Calculated properties

orthorhombic Cu2FeSiTe4 in #42, +1.6% biaxial strain in the (001) plane / mBJ / magnetization M: 0.00 Bohr magnetons per atom
orthorhombic Li7Sn2 in #65, +1% uniaxial strain along [010] / DFT-LDA / density of states within about 0.4 eV of the Fermi energy: 0.167 states/eV per atom
NaLaSn2O6 in P4/mmm / r2SCAN meta-GGA / mass per unit volume: 6.220 g cm⁻³ / mean nearest-neighbour distance: 2.175 Å / unit cell dimension a: 4.025 Å / cell length c: 8.162 Å / mean Sn-site bond distance (CN = 6): 2.035 Å
monoclinic C3Si3Sn2 in #8 / PET-OMat-S (machine-learned potential) / volume per atom: 15.5 A^3/atom
SnSi2O6 in C222, at 3 GPa / PET-OMat-S+D3(BJ) (machine-learned potential) / volume per atom: 15.6 A^3/atom
niobium(IV) selenide (NbSe2), 2D form / DFT (PBEsol) / density of states within about 0.2 eV of the Fermi energy: 0.885 states/eV per atom
tetragonal Fe2PdPt in #123 / optB88-vdW / density of states within about 0.4 eV of the Fermi energy: 0.769 states/eV per atom / spin polarization near EF: -54.74 % / max. atomic spin moment ms: 2.937 μ_B
rhombohedral AuPd in #166 / BLYP / density of states within about 0.2 eV of the Fermi energy: 0.673 states/eV per atom / mean Fermi speed: 4.820 10⁵ m/s
S5SeW3, 2D form / PET-OMAD-S (machine-learned potential) / ΔHf: -0.85 eV/atom
orthorhombic Bi2Lu in #64 / MACE-MPA-0 (machine-learned potential) / wavenumber of the lowest-lying optical phonon at the Brillouin zone centre (negative if imaginary): 17.80 cm⁻¹
tetragonal ordered Mg0.25Cd0.5Zn0.25Se in #82, -2.4% biaxial strain in the (001) plane / PET-OMat-S (machine-learned potential) / energy difference ΔE with respect to the unstrained lattice: 5.330 meV/atom / mean in-plane normal stress in the tension-positive convention: -1.319 GPa
AlB3As4 in Imm2 / rev-vdW-DF2 / volume per atom: 16.1 A^3/atom